Calculated properties

cubic ordered GaAs$_{0.25}$P$_{0.75}$ (P$\bar{4}$3m)
functional: GW (G0W0 from PBE)
calculated lowest direct bandgap: 1.832 eV

tetragonal CaRb$_{2}$H$_{2}$Cl$_{2}$ (P4/mmm)
functional: PBE+D3(BJ)
remark: without LO-TO splitting
ω$_{max}$(Γ): 1038 1/cm